Calculated properties

formula, space group, functional, remark, top zone-centre optical mode [cm⁻¹]
monoclinic CP2Ru2Sr2, #12, PET-OMat-S (machine-learned potential), without LO-TO splitting, 816
orthorhombic Ag5Mn, #65, GGA-PBEsol, without LO-TO splitting, 185
tetragonal Al5Co2RhRu2, #123, GGA-PBEsol, without LO-TO splitting, 409
monoclinic Cu7Ti3, #12, MACE-MPA-0 (machine-learned potential), without LO-TO splitting, 256
YIn3AlN5, Imm2, GGA-PBEsol, without LO-TO splitting, 633
cubic Cs2F6LiRh, #225, GGA-PBEsol, without LO-TO splitting, 487
trigonal CGe3Si8, #156, GFN1-xTB (tight binding), without LO-TO splitting, 504
tetragonal CSi3Sn6, #119, PET-OMat-S (machine-learned potential), without LO-TO splitting, 414